Computed values

* FeCoPtNi (Pmmm): PBEsol unit-cell parameter a 3.583 Å, cell parameter along the b axis 3.609 Å, unit cell dimension c 3.685 Å, density 12.84 g/cm3, average nearest-neighbor distance 2.543 Å
* hexagonal chromium(II) telluride, -1% biaxial strain parallel to (0001): PBE (remark: not the ground state) unit-cell parameter a 4.105 Å, unit cell dimension c 6.082 Å, density 6.719 g/cm3, average nearest-neighbor distance 2.816 Å, d_min(Cr–first shell) 2.816 Å, largest Cr–ligand distance in the first coordination shell 3.041 Å; vs experiment: unstrained CrTe (P63/mmc): a = 3.981 Å